At the HLE16 level, monoclinic CdMgSi2Sb2P2 (space group C2, monoclinic) (remark: doubtful) shows a hole mass (harmonic mean over directions) of 0.308 m_e.
According to DFT (PBEsol), monoclinic AgCuSc2Se4 (space group Cm, monoclinic) (at a pressure of 1.5 GPa) (remark: doubtful) has a static permittivity of 20.7.
According to HSE12, trigonal CdSn2S2Se (space group P3m1, trigonal) has a volume of 24.6 Å³ per atom.
At the hybrid DFT (HSE06) level, rhombohedral InSbGeTe4 (space group R3m, rhombohedral) ((0001) plane strained biaxially by -1%) shows a theoretical band gap of 0.38 eV.
At the DFT (LDA) level, tetragonal InCuPd2 (space group P4/mmm, tetragonal) (in the Ag2CuIn lattice) shows a density of states within about 0.2 eV of the Fermi level of 0.337 states/eV per atom.
According to DFT (PBEsol), orthorhombic PdBa2O3 (space group Immm, orthorhombic) has a highest zone-centre vibration of the computed cell of 622.3 cm⁻¹.
According to r2SCAN+D3(BJ)-ATM+SOC, rhombohedral ZnLaAsN (space group R3m, rhombohedral) has a density of states within about 0.2 eV of the Fermi level of 0.775 states/eV per atom and a mean Fermi velocity of 2.732 10⁵ m/s.
At the hybrid DFT (HSE06) level, rhombohedral Pb4SSe2Te (space group R3m, rhombohedral) (at a pressure of 6 GPa) shows a volume of 27.1 Å³ per atom.
According to MACE-MPA-0 (machine-learned potential), TaW4N5 (space group Amm2) has a volume of 10.0 Å³ per atom.
According to HISS+SOC, tetragonal InPtRh2 (space group I4/mmm, tetragonal) has a density of states within about 0.2 eV of the Fermi level of 0.826 states/eV per atom and a mean Fermi velocity of 3.040 10⁵ m/s.
At the OFR2 level, HfZrCS (space group P63mc) shows a volume of 14.9 Å³ per atom.
According to hybrid DFT (HSE06), cubic AlGaZn (space group F-43m, cubic) has an energy of formation of 0.08 eV per atom.